Simulation summary

- an SnS-type monolayer of SnS, at +4% strain along the zigzag axis with the other axis held, relaxed from a polar start: DFT (LDA) (remark: not checked against measurements; the polar form is unstable; another form is lower than the polar one) armchair lattice parameter aac 4.028 Å, zigzag lattice parameter azz 4.161 Å, thickness t between the top and bottom planes of atoms 2.76 Å, polar cation displacement along the armchair direction 0.155 Å, in-plane polarization P_2D 136 pC/m, Z_eff per metal atom over its polar displacement 4.6 e
- 2D GeSe (monolayer, SnS prototype), with +1% biaxial strain applied, after relaxing an initially polar structure: DFT-r2SCAN (remark: not checked against measurements) armchair lattice parameter aac 4.800 Å, zigzag lattice parameter azz 3.790 Å, thickness t between the top and bottom planes of atoms 2.61 Å, polar cation displacement along the armchair direction 0.678 Å, in-plane polarization P_2D 506 pC/m, Z_eff per metal atom over its polar displacement 4.2 e
- 2D SnTe (monolayer, SnS prototype), with +2% biaxial strain applied, after relaxing an initially polar structure: DFT (LDA) (remark: not checked against measurements) armchair lattice parameter aac 4.525 Å, zigzag lattice parameter azz 4.525 Å, thickness t between the top and bottom planes of atoms 3.06 Å, polar cation displacement along the armchair direction 0.143 Å, in-plane polarization P_2D 148 pC/m, Z_eff per metal atom over its polar displacement 6.6 e
- 2D GeS (monolayer, SnS prototype), under +4% uniaxial strain along the zigzag direction, armchair lattice constant fixed, relaxed from a polar initial structure: DFT-PBEsol (remark: not checked against measurements) armchair lattice parameter aac 4.031 Å, zigzag lattice parameter azz 3.886 Å, thickness t between the top and bottom planes of atoms 2.40 Å, polar cation displacement along the armchair direction 0.369 Å, in-plane polarization P_2D 336 pC/m, Z_eff per metal atom over its polar displacement 4.4 e